Simulation summary

Compound; Space group; System; Theory; Remark; Result
wurtzite AlN; P63mc; H on N's site; r2SCAN; this charge state isn't settled; "H–Al nearest-neighbour bond length for charge -2 1.73 Å; off-center distance of the H dopant, charge state -2 1.31 Å"
ordered Sc0.125Al0.875N; Cm, monoclinic; H substituting for N (HN), ordered alloy, Wyckoff 4b, NN: 3 Al + 1 Sc, d_avg = 1.91 Å; HSE06; -; "H–Al nearest-neighbour bond length for charge -1 1.73 Å; off-center distance of the H dopant, charge state -1 1.31 Å; H–Al nearest-neighbour bond length for charge -2 1.76 Å; off-center distance of the H dopant, charge state -2 1.31 Å"